Calculated properties

According to GGA-PBE, Mg$_2$PtPd (Fm$\bar{3}$m, no. 225) (under uniaxial strain of +1% in the [111] direction) has a mean density of states in a window of roughly ±0.2 eV centred on E$_F$ of 0.371 states/eV per atom, a mean Fermi velocity ⟨v$_F$⟩ of 7.634 10⁵ m/s, an E$_{strain}$ of 0.864 meV atom⁻¹ and a uniaxial normal stress (compression negative) of 1.667 GPa.